DFT results

Fe₂RuZn₃ (space group P4/mmm); DFT (r2SCAN); lowest zone-center optical phonon frequency (negative if imaginary): 110.3 cm-1
CaCdZn₂Te₄ (space group P4̄m2); DFT (PBEsol) (remark: without LO-TO splitting); maximum zone-center phonon frequency (no LO-TO splitting): 234 cm-1